Bi5Sb3S6Se6, two-dimensional (2D) nanosheet
functional: PET-OMat-S (machine-learned potential)
remark: doubtful: it includes the strain energy of another functional's geometry
enthalpy of mixing from the two-dimensional end members Bi4S3Se3 and Sb4S3Se3 of the same structure type: 3.157 meV per atom